Simulation summary

S in P3₂21, +3% biaxial strain in the (11-20) plane by rev-vdW-DF2 (remark: doubtful: it relaxed to a cell whose proportions differ from the given one's by over 8%) => directionally averaged hole effective mass (harmonic mean) 1.388 m_e, energy relative to the unstrained structure 9.334 meV atom⁻¹, mean in-plane stress (negative in compression) 2.033 GPa
RhTeCl in C2/m, +3.6% shear strain between [001] and [010] by r²SCAN+D3(BJ) => directionally averaged hole effective mass (harmonic mean) 1.217 m_e, energy relative to the unstrained structure 2.972 meV atom⁻¹, σ_shear 1.137 GPa
BeMn3Te4 in P-4m2, +0.75% uniaxial strain along [110] by r2SCAN meta-GGA (remark: doubtful) => directionally averaged hole effective mass (harmonic mean) 0.768 m_e
CuBS₂ in P2₁, +0.75% uniaxial strain along [001] by v2-sregTM (remark: doubtful) => directionally averaged hole effective mass (harmonic mean) 1.700 m_e
LiVSe2 in R3m, +1.5% biaxial strain in the (0001) plane, other dimensions held by DFT (PBEsol) => directionally averaged hole effective mass (harmonic mean) 1.222 m_e, energy relative to the unstrained structure 4.397 meV atom⁻¹, mean in-plane stress (negative in compression) 2.784 GPa
Ge₂SeTe in Pmn2₁ by DFT-LDA => directionally averaged hole effective mass (harmonic mean) 0.244 m_e
monoclinic CdSiO₃, +2% uniaxial strain along [010] by mTASK (remark: doubtful) => directionally averaged hole effective mass (harmonic mean) 2.945 m_e
CaBrCl in Cmmm by DFT (PBEsol) => directionally averaged hole effective mass (harmonic mean) 1.970 m_e
NaKPH in P3m1, -1.5% uniaxial strain along [11-20] by DFT (PBEsol) => directionally averaged hole effective mass (harmonic mean) 1.019 m_e, energy relative to the unstrained structure 0.760 meV atom⁻¹, uniaxial stress (tension positive) -0.598 GPa
PdTeO₃ in P2₁/m by N12 => directionally averaged hole effective mass (harmonic mean) 1.616 m_e, median photon energy hν for optical transitions 4.475 eV
IrN2 in P21/c, -0.5% uniaxial strain along [010] by GLLB-SC => directionally averaged hole effective mass (harmonic mean) 0.393 m_e
Pb3ZrTiSnO9 in Cm, -1.5% biaxial strain in the (010) plane by r2SCAN meta-GGA => directionally averaged hole effective mass (harmonic mean) 0.695 m_e, energy relative to the unstrained structure 4.764 meV atom⁻¹, mean in-plane stress (negative in compression) -3.563 GPa
t-ZrO₂, +2.25% shear strain between [100] and [001] by DFT (PBEsol) (remark: doubtful) => directionally averaged hole effective mass (harmonic mean) 1.545 m_e
C₁₀H₁₀Cl₂CdN₆O₂ in P-1 by r²SCAN+D3(BJ) (remark: doubtful) => directionally averaged hole effective mass (harmonic mean) 2.293 m_e
PH4Br in P4/nmm by GLLB-SC => directionally averaged hole effective mass (harmonic mean) 2.652 m_e
C₁₂H₁₀Cl₂HgN₂O₄ in P-1, at 1 GPa by r²SCAN+D3(BJ)-ATM (remark: doubtful) => directionally averaged hole effective mass (harmonic mean) 1.857 m_e
hexachlorobenzene (C₆Cl₆) by HSE06+D3 (remark: doubtful) => directionally averaged hole effective mass (harmonic mean) 2.357 m_e
AlBN₂ in P-4m2, -3% biaxial strain in the (110) plane by DFT (PBEsol) (remark: doubtful) => directionally averaged hole effective mass (harmonic mean) 0.934 m_e
Li2SnO3 in Cmc21 by r2SCAN meta-GGA => directionally averaged hole effective mass (harmonic mean) 1.424 m_e
HgZn₇Se₇Te in P3m1, -2% uniaxial strain along [0001] by DFT (PBEsol) => directionally averaged hole effective mass (harmonic mean) 0.256 m_e, energy relative to the unstrained structure 2.995 meV atom⁻¹, uniaxial stress (tension positive) -1.926 GPa
HgAgS in Ima2 by PBEsol+D3(BJ) => directionally averaged hole effective mass (harmonic mean) 0.983 m_e
Hf2Ni2AlAs in I-42d, +1% uniaxial strain along [001] by r²SCAN+rVV10 (remark: doubtful) => directionally averaged hole effective mass (harmonic mean) 0.632 m_e
C18H8N4O2 in C2/m by HSE06+D3 (remark: doubtful) => directionally averaged hole effective mass (harmonic mean) 1.843 m_e
Si2H7NS in Cc, +1.5% biaxial strain in the (001) plane, other dimensions held by HSE06 hybrid DFT (remark: doubtful) => directionally averaged hole effective mass (harmonic mean) 1.822 m_e